Simulation summary

BiNb2O6 (C2/m); r²SCAN; heat of formation -2.4 eV/atom
PbNi2V2O8 (I4_1cd); r2SCAN+U; bulk modulus B0 95 GPa
Hf3Pd3Al2 (P63/mcm), (10-10) surface; r²SCAN; E_vac − EF 4.3 eV
MgZnTeS (R3m); r2SCAN+rVV10; heat of formation -1.0 eV/atom
Ni4Al3Si (R3); r²SCAN; bulk modulus B0 180 GPa
SnI4 (P2_1/c); r2SCAN+rVV10; bulk modulus B0 8 GPa; vs experiment: SnI4 (Pa-3): bulk modulus 7.9 GPa (298 K, isothermal)
CsPd2In9 (P6/mmm); r2SCAN+rVV10; shear modulus G 20 GPa; Young's modulus 52 GPa
Tm2N (R-3m); r²SCAN; shear modulus G 43 GPa; Young's modulus 110 GPa
HfMoSi (Pnma), (101) surface; r²SCAN (remark: on (101), next to Hf and Mo); r²SCAN co-adsorption energy of adjacent NH3 fragments -2.72 eV
CaCu2O4 (I4_1/a); the study of doping limits (r2SCAN, against HSE06's band edges); EC − EF at the n-type doping limit -1.55 eV; p-type doping limit relative to the valence band maximum 0.57 eV
TiNi3Al2 (P-3m1); PBEsol; bulk modulus B0 178 GPa
MgPt7(SO4)8 (P-1); r²SCAN; heat of formation -1.1 eV/atom
Sc3CS2 (Immm); r²SCAN; density 3.63 g cm⁻³; formation energy ΔEcp relative to the most competing phases 36 meV per atom; atomisation energy per atom 6.01 eV/atom; electronic density of states at the Fermi level N(EF) 0.28 per eV per atom
P4O6 (P2_1/m), (010) face; r2SCAN+rVV10; surface energy 0.2 J/m^2
monoclinic Cu2SiS3 (Cc), Co on Si's site; the study of a defect (r2SCAN, against HSE06's band edges); energy of formation of the defect with the Fermi energy at the gap centre, in the growth limit that favours it 0.92 eV
Sc4Bi3Te (Cmmm); r²SCAN; shear modulus G 38 GPa; Young's modulus 96 GPa